Calculated properties

According to HSE06 with r2SCAN's spin-orbit shift, PtSeS on InSe has a theoretical band gap Eg of the bottom layer of 2.39 eV and a theoretical band gap Eg of the top layer of 2.11 eV.
At the HSE06 with r2SCAN's spin-orbit shift level, the 2D heterostructure CH/ZrNBr (remark: unreliable, as it has next to no gap) shows a theoretical band gap Eg of the bottom layer of 2.58 eV and a theoretical band gap Eg of the top layer of 4.32 eV.
At the HSE06 with r2SCAN's spin-orbit shift level, the 2D heterostructure SrFI/Mo0.5W0.5S2 shows a theoretical band gap Eg of the bottom layer of 2.05 eV and a theoretical band gap Eg of the top layer of 5.42 eV.
According to HSE06 with r2SCAN's spin-orbit shift, the 2D heterostructure PtSe2/InSe has a theoretical band gap Eg of the bottom layer of 2.39 eV and a theoretical band gap Eg of the top layer of 1.74 eV.